formula; case; functional; remark; result
atomic H adsorbed on Ni-terminated δ-Ni2Si(100) (axes b < a < c) precovered with 7.6 H per nm²; 1.05 nm² cell; rev-vdW-DF2; -; "Bader net charge Q_ads -0.44 e; work function change upon adsorption, ΔΦ -0.01 eV; highest harmonic wavenumber of the adsorbate 1540 cm^-1"
Ru(PhEt)(chd) adsorbed on Ru(0001) precovered with 7.5 CO per nm²; 1.59 nm² cell, PhEt: ethylbenzene, chd: 1,3-cyclohexadiene; rev-vdW-DF2; -; "Bader net charge Q_ads 0.38 e; work function change upon adsorption, ΔΦ -1.41 eV; highest harmonic wavenumber of the adsorbate 3111 cm^-1"
Al(CH3)2 adsorbed on the Al-terminated RuAl(100) surface pre-covered by 5.6 Cl nm⁻²; 1.07 nm² cell; rev-vdW-DF2; the search may have missed a lower arrangement of the layer; "Bader net charge Q_ads 0.59 e; work function change upon adsorption, ΔΦ -0.56 eV; highest harmonic wavenumber of the adsorbate 3007 cm^-1"
CHCHCHC adsorbed on Ir(111) precovered with 3.9 N per nm²; 1.03 nm² cell; rev-vdW-DF2; -; "Bader net charge Q_ads -0.46 e; work function change upon adsorption, ΔΦ -0.74 eV; highest harmonic wavenumber of the adsorbate 3079 cm^-1"
Si adatom on the Mo(321) surface with an initial Si areal density of 5.4 nm⁻²; 1.11 nm² cell; rev-vdW-DF2; -; "Bader net charge Q_ads -0.23 e; work function change upon adsorption, ΔΦ 0.08 eV; highest harmonic wavenumber of the adsorbate 268 cm^-1"
CH2C(O)CHCO adsorbed on Rh(100); -; rev-vdW-DF2; -; "Bader net charge Q_ads -0.95 e; work function change upon adsorption at one adsorbate per 1.16 nm² -0.42 eV; highest harmonic wavenumber of the adsorbate 3101 cm^-1"
SiH3SiHSiH3 on Ru/Si-terminated RuSi(110) (CsCl type) with 14.4 Si/nm² precoverage; 0.97 nm² cell; rev-vdW-DF2; the surface itself rearranges; "Bader net charge Q_ads -0.05 e; work function change upon adsorption, ΔΦ 0.12 eV; highest harmonic wavenumber of the adsorbate 2146 cm^-1"
SiFN(CH3)2 on the Si/Ti-terminated C54 TiSi2(131) surface (a < b < c setting); -; rev-vdW-DF2; -; "Bader net charge Q_ads -0.45 e; work function change upon adsorption at one adsorbate per 1.11 nm² -0.43 eV; highest harmonic wavenumber of the adsorbate 3012 cm^-1"
adsorbed OH on fluorinated bixbyite-phase Y2O3(111) with an F density of 9.3 nm⁻²; coverage 0.52 per nm², intact; r2SCAN+rVV10; "a self-trapped state could be lower; the gap nearly closes, so it's sensitive to the cell and method; one of several forms of this termination; a bond of the surface opens"; "sum of the net atomic Bader charges over the adsorbate -0.78 e; vacuum level shift upon adsorption 0.93 eV; unsigned net spin moment of the adsorbate by Hirshfeld population analysis 0.00 μB"
Ta(NtBu)(NEt2)3 adsorbed on Si(111), with one Cl on each top Si atom; coverage 0.65 per nm², intact; r2SCAN+rVV10; the gap nearly closes, so it's sensitive to the cell and method; "sum of the net atomic Bader charges over the adsorbate 0.02 e; vacuum level shift upon adsorption -0.10 eV"
Cl adsorbed on the Si-terminated (112) surface of tetragonal WSi2 with 18.5 preadsorbed W atoms per nm²; 1.24 nm² cell; rev-vdW-DF2; the layer is metastable; "Bader net charge Q_ads -0.60 e; work function change upon adsorption, ΔΦ 0.07 eV; highest harmonic wavenumber of the adsorbate 266 cm^-1"
Pt(CH3)(cod) adsorbed on Pt(111); cod: 1,5-cyclooctadiene; rev-vdW-DF2; -; "Bader net charge Q_ads 0.49 e; work function change upon adsorption at one adsorbate per 1.69 nm² -1.22 eV; highest harmonic wavenumber of the adsorbate 3059 cm^-1"
I* on Co/Si-terminated CoSi(100) bearing 20.5 Co* per nm²; 1.17 nm² cell; rev-vdW-DF2; -; "Bader net charge Q_ads -0.23 e; work function change upon adsorption, ΔΦ -0.21 eV; highest harmonic wavenumber of the adsorbate 102 cm^-1"
adsorbed MoBr4 on the silicon-terminated (110) surface of Mo3Si already bearing 3.7 N(CH3)2 per square nanometer; 1.35 nm² cell; rev-vdW-DF2; "the layer rearranges into a higher form than its reference, and a lower one may exist; the search may have missed a lower arrangement of the layer"; "Bader net charge Q_ads -1.07 e; work function change upon adsorption, ΔΦ 1.01 eV; highest harmonic wavenumber of the adsorbate 232 cm^-1"
CO on the hydrogen-terminated diamond (111) surface (one H per top-layer C atom); coverage 1.14 per nm², intact; r2SCAN+rVV10; -; "sum of the net atomic Bader charges over the adsorbate -0.01 e; vacuum level shift upon adsorption -0.01 eV"
RuCp2 adsorbed on GaAs(100)-(2×2), ending in As dimers with one H each; coverage 0.78 per nm², intact; r2SCAN+rVV10; -; "sum of the net atomic Bader charges over the adsorbate -0.01 e; vacuum level shift upon adsorption -0.34 eV"
NO on aminated monoclinic-phase HfO2(001), 3.8 μ₂-NH2 and 3.8 μ₂-OH per nm²; coverage 0.95 per nm², intact; r2SCAN+rVV10; the surface is metastable, as it has a lower form; "sum of the net atomic Bader charges over the adsorbate -0.06 e; vacuum level shift upon adsorption -0.10 eV; unsigned net spin moment of the adsorbate by Hirshfeld population analysis 0.91 μB"
adsorbed AlH(CH3)2 on Al3Sc(111) (mixed Al/Sc termination, Cl precoverage 8.6 nm⁻²); 1.16 nm² cell; rev-vdW-DF2; -; "Bader net charge Q_ads 0.06 e; work function change upon adsorption, ΔΦ -0.13 eV; highest harmonic wavenumber of the adsorbate 3040 cm^-1"
adsorbed SiH2CH3 on the silicon-terminated (10-12) surface of NbSi2 already bearing 7.8 CH3 per square nanometer; 1.53 nm² cell; rev-vdW-DF2; "the surface itself rearranges; the layer rearranges into a higher form than its reference, and a lower one may exist; an adsorbed state may be short-lived; may include a further rebuilding of the surface"; "Bader net charge Q_ads -0.51 e; work function change upon adsorption, ΔΦ -0.06 eV; highest harmonic wavenumber of the adsorbate 3050 cm^-1"
CHCCC(ads) on the mixed Sc–Si termination of ScSi(010) (unit cell edges c < a < b); -; rev-vdW-DF2; -; "Bader net charge Q_ads -2.37 e; work function change upon adsorption at one adsorbate per 1.16 nm² 0.70 eV; highest harmonic wavenumber of the adsorbate 3103 cm^-1"
ZnEt2 adsorbed on AlN(0001), with three F for every four top Al atoms; coverage 1.00 per nm², intact; r2SCAN+rVV10; "the slab has an unscreened polarization field; at best metastable, as a reacted form is lower in r2SCAN+rVV10; a bond of the surface opens"; "sum of the net atomic Bader charges over the adsorbate 0.07 e; vacuum level shift upon adsorption -0.42 eV"
adsorbed AlH(CH3) on CoAl(110) (mixed Al/Co termination, Cl precoverage 6.6 nm⁻²); 0.91 nm² cell; rev-vdW-DF2; "a bond is so stretched that an adsorbate may be little more than its pieces; an adsorbed state may be short-lived"; "Bader net charge Q_ads 1.10 e; work function change upon adsorption, ΔΦ -0.07 eV; highest harmonic wavenumber of the adsorbate 3011 cm^-1"
SiH3Cl adsorbate on the NiSi(111) slab with mixed Ni–Si termination and a pre-existing Ni adlayer of 7.8 atoms/nm²; 1.16 nm² cell; rev-vdW-DF2; "an adsorbed state may be short-lived; it may split as it lands"; "Bader net charge Q_ads -0.15 e; work function change upon adsorption, ΔΦ -0.03 eV; highest harmonic wavenumber of the adsorbate 2147 cm^-1"
CoCp(CO)2 adsorbed on fluorinated monoclinic ZrO2(-111), with 18.0 F per nm²; coverage 0.75 per nm², intact; r2SCAN+rVV10; "the surface is metastable, as it has a lower form; a bond of the surface opens"; "sum of the net atomic Bader charges over the adsorbate 0.09 e; vacuum level shift upon adsorption -0.89 eV"
Cl2 on an isolated monolayer of WSe2; coverage 0.66 per nm², intact; r2SCAN+rVV10; -; "sum of the net atomic Bader charges over the adsorbate -0.14 e; vacuum level shift upon adsorption 0.35 eV"
SiH3SiH2SiH2 adsorbed on the Si-terminated CoSi2(111) surface pre-covered by 5.4 Co nm⁻²; 1.12 nm² cell; rev-vdW-DF2; an adsorbate has partly split; "Bader net charge Q_ads 0.29 e; work function change upon adsorption, ΔΦ 0.31 eV; highest harmonic wavenumber of the adsorbate 2101 cm^-1"